## CuO (copper monoxide) (space group P4<sub>2</sub>/mmc, No. 131), (101) surface plane, 10.1 Å thick
PBE+D3(BJ) results
remark: doubtful: it includes the strain energy of another functional's geometry
surface energy γ: 1.0 J/m²

## α-quartz germanium(IV) oxide, (0001) surface plane, 9.5 Å thick
r2SCAN results
surface energy γ: 0.8 J/m²

## Zn<sub>2</sub>Cd<sub>3</sub>S<sub>3</sub>Se<sub>2</sub> (space group R3m, No. 160), (11-20) surface plane, 8.1 Å thick
PBEsol results
surface energy γ: 0.4 J/m²

## B<sub>3</sub>BiAsSb (space group P3m1, No. 156), (11-20) surface plane, 7.3 Å thick
PBEsol results
surface energy γ: 1.1 J/m²

## CoWP (space group Pnma), (001) surface, 10.0 Å film
PBEsol results
surface energy γ: 2.8 J/m²

## TiZrGeSi<sub>3</sub> (space group C2, No. 5), (100) surface plane, 4.3 Å thick
PBE results
remark: doubtful: it includes the strain energy of another functional's geometry
surface energy γ: 1.5 J/m²

## CdAg intermetallic (space group P-6m2, No. 187), (11-20) surface plane, 6.0 Å thick
MACE-MPA-0 (machine-learned potential) results
surface energy γ: 0.6 J/m²

## titanium tantalum carbide (TiTaC<sub>2</sub>) (space group P4/mmm, No. 123), (110) surface plane, 11.0 Å thick
optB88-vdW results
remark: doubtful: it includes the strain energy of another functional's geometry
surface energy γ: 1.9 J/m²

## Sc2TiSiO7 (space group Cm), (010) surface, 13.0 Å film
rigid-ion Morse (force field) results
surface energy γ: 1.5 J/m²

## Cu<sub>2</sub>ScN<sub>2</sub>I (space group P-6m2, No. 187), (11-20) surface plane, 9.7 Å thick
PET-MAD-S 1.6 (machine-learned potential) results
surface energy γ: 0.5 J/m²

## yttrium nickel silicide (YNi<sub>2</sub>Si<sub>2</sub>) (space group I4/mmm, No. 139), (100) surface plane, 5.9 Å thick
PBEsol results
surface energy γ: 2.0 J/m²

## palladium nickel germanide (PdNiGe<sub>2</sub>) (space group Pmn2<sub>1</sub>, No. 31), (100) surface plane, 3.6 Å thick
PBE+rVV10L results
remark: doubtful: it includes the strain energy of another functional's geometry
surface energy γ: 1.3 J/m²

## TiNiSi4 (space group R-3m), (11-20) surface, 7.3 Å film
PBEsol results
surface energy γ: 1.6 J/m²

## L12 Ru<sub>3</sub>Nb (space group Pm-3m, No. 221), (111) surface plane, 6.7 Å thick
MACE-MPA-0 (machine-learned potential) results
surface energy γ: 2.3 J/m²

## B1 lanthanum monoantimonide, (001) surface plane, 9.7 Å thick
MACE-MPA-0 (machine-learned potential) results
surface energy γ: 0.5 J/m²

## ScInN2 (space group I41/amd), (001) surface, 6.8 Å film
WC results
remark: doubtful: it includes the strain energy of another functional's geometry
surface energy γ: 1.1 J/m²

## Mg2Si (space group Fm-3m), (110) surface, 6.7 Å film
r2SCAN+D3(BJ) results
remark: doubtful: it includes the strain energy of another functional's geometry
surface energy γ: 1.1 J/m²

## AuAg (space group R-3m), (11-20) surface, 7.3 Å film
PBEsol results
remark: doubtful: it includes the strain energy of another functional's geometry
surface energy γ: 1.2 J/m²

## MoCrAl intermetallic (space group I4mm, No. 107), (110) surface plane, 11.0 Å thick
r2SCAN results
remark: doubtful: it includes the strain energy of another functional's geometry
surface energy γ: 2.3 J/m²

## Si<sub>5</sub>C<sub>3</sub>Ge<sub>2</sub> (space group C2, No. 5), (100) surface plane, 7.6 Å thick
PBE results
remark: doubtful: it includes the strain energy of another functional's geometry
surface energy γ: 1.5 J/m²

## TaAg intermetallic (space group P4/nmm, No. 129), (001) surface plane, 12.1 Å thick
r2SCAN results
surface energy γ: 4.1 J/m²

## vanadium tantalum carbide (VTaC<sub>2</sub>) (space group R-3m, No. 166), (10-10) surface plane, 5.2 Å thick
LDA results
surface energy γ: 3.8 J/m²

## TiNbRu<sub>4</sub>Al<sub>2</sub> intermetallic (space group R-3m, No. 166), (11-20) surface plane, 4.3 Å thick
PBEsol results
surface energy γ: 2.7 J/m²

## Al<sub>6</sub>SbP<sub>2</sub>As<sub>3</sub> (space group P31m, No. 157), (10-10) surface plane, 6.0 Å thick
PET-OMAD-S+D3(BJ) (machine-learned potential) results
surface energy γ: 1.1 J/m²

## hafnium niobium titanium carbide (HfNb<sub>2</sub>TiC<sub>4</sub>) (space group C2/m, No. 12), (010) surface plane, 6.3 Å thick
r2SCAN results
remark: doubtful: it includes the strain energy of another functional's geometry
surface energy γ: 3.5 J/m²

## FeB-type MnB (space group Pnma), (001) surface, 8.2 Å film
SevenNet-0 (machine-learned potential) results
surface energy γ: 2.6 J/m²

## orthorhombic iron ditelluride, (001) surface plane, 11.5 Å thick
PET-OMat-S (machine-learned potential) results
surface energy γ: 0.8 J/m²

## tantalum niobium nitride (TaNbN<sub>2</sub>) (space group Imm2, No. 44), (100) surface plane, 7.3 Å thick
PET-OMat-S (machine-learned potential) results
surface energy γ: 2.7 J/m²

## C49-titanium disilicide, (001) surface plane, 5.3 Å thick
SevenNet-0 (machine-learned potential) results
surface energy γ: 1.5 J/m²

## ZrN (zirconium(III) nitride) (space group P6<sub>3</sub>/mmc, No. 194), (10-10) surface plane, 5.5 Å thick
LDA results
surface energy γ: 2.5 J/m²

## RbSO2F (space group P2_1/m), (001) surface plane, 20.4 Å thick layer
PBE+D3(BJ) results
remark: doubtful: it includes the strain energy of another functional's geometry
surface energy γ: 0.2 J/m²

## InN (indium mononitride), (10-10) surface plane, 6.1 Å thick
LDA results
remark: doubtful: it includes the strain energy of another functional's geometry
surface energy γ: 1.4 J/m²